{"compound": "Sc₇Pd₂Te₂", "space_group": "Imm2", "method": "r2SCAN meta-GGA", "DOS at EF [per eV per atom]": 0.83}
{"compound": "SrAg₂In₂", "space_group": "I4/mmm", "method": "r2SCAN meta-GGA", "Bader volume averaged over Sr sites [Å^3]": 21.2, "Bader volume averaged over Ag sites [Å^3]": 27.1, "Bader volume averaged over In sites [Å^3]": 25.9}
{"compound": "Rb3MgBr5", "space_group": "I4/mcm", "method": "r2SCAN+rVV10", "average Rb Bader charge [e]": 0.85, "average Mg Bader charge [e]": 1.69, "average Br Bader charge [e]": -0.85}
{"compound": "Sr₂Ir₄GeSb₃", "space_group": "P-4m2", "method": "r2SCAN meta-GGA", "ωp [eV]": 3.54, "rms Fermi velocity ⟨v_F²⟩^(1/2) [×10⁵ m/s]": 5.11, "product of electrical resistivity ρ and carrier mean free path λ [×10⁻¹⁶ Ω m²]": 21.1, "lowest Drude plasma frequency [eV]": 1.48, "largest intraband plasma frequency [eV]": 4.21, "ρ × λ (best axis) [×10⁻¹⁶ Ω m²]": 14.9}